Simulation summary

Formula; Symmetry; Theory; Excess of the smallest direct bandgap over the fundamental bandgap at the DD-r2SCANH level [eV]
YMoN3; C2/c; DD-r2SCANH with spin-orbit coupling; 0.22
corundum-type indium sesquioxide; R-3c; DD-r2SCANH with spin-orbit coupling; 0.00